{"formula": "silicon-III", "xc": "PBEsol0", "calculated E_gap [eV]": 0.2, "lab value": "band gap 0.03 eV (BC8, direct)"}
{"formula": "stannite CZTS", "case": "+2.25% (110) biaxial strain, out-of-plane dimension fixed", "xc": "GGA-PBEsol", "mean nearest-neighbor separation [Å]": 2.334, "smallest first-neighbour distance of zinc [Å]": 2.366, "maximum first-shell Zn–neighbour separation r_max [Å]": 2.380}
{"formula": "ordered W0.5Mo0.5", "sg": "No. 65", "case": "+1.6% uniaxial deformation along [001], cell otherwise fixed", "xc": "LDA (VWN)", "calculated E_gap [eV]": 0.0}
{"formula": "V3S4Se2", "sg": "No. 164", "case": "+1.5% uniaxial deformation along [11-20]", "xc": "PBE+D3(BJ)", "D(E) averaged from about 0.2 eV below to about 0.2 eV above EF [states/eV per atom]": 0.637, "DOS spin polarization near EF [%]": 1.43, "largest local magnetic moment (spin contribution) [μ_B]": 0.480, "total energy per atom referenced to zero strain [meV per atom]": 1.363, "axial stress under uniaxial loading (tensile positive) [GPa]": 2.064}